Computed values

compound, space group, functional, transverse elastic wave velocity in the polycrystal [km/s], Debye characteristic temperature from elastic data [K]
Ga₂Ru₄ScHf₅, I4/mmm, DFT (r2SCAN), 2.483, 319.9
TiPt4Au4, Cm, SevenNet-0 (machine-learned potential), 1.203, 159.8